Computed values

amorphous HfO2 with 6.7 OH per nm², reaction O-H* + HfCp(OMe)3 → O-Hf(OMe)3* + CpH (HfCp(OMe)3 = (cyclopentadienyl)trimethoxohafnium) at a full inhibitor layer of butanethiol (bound by BuSH + OH* → C4H9S* + H2O; 3.3 per nm²), 1.19 nm² cell by r2SCAN+rVV10 (remark: not checked against measurements; one patch of a glass that a learned potential made) → transition-state energy relative to the separated reactants 0.72 eV, surface reaction barrier starting from the adsorbed state 1.47 eV, change in transition-state energy due to the inhibitor (inhibited − uninhibited, most favorable site on each) 2.38 eV, ΔE_rxn (separated reactants → adsorbed products) 0.19 eV, ΔEr for non-interacting reactants going to non-interacting products 0.72 eV